{"compound": "tetragonal HfPd12Al3", "space_group": "P4/mmm", "method": "DFT-r2SCAN", "DOS at E_F with SOC [per eV per atom]": 0.61}
{"compound": "rhombohedral ordered YSb0.5P0.5", "space_group": "R-3m", "method": "r²SCAN+rVV10", "DOS at E_F with SOC [per eV per atom]": 0.13}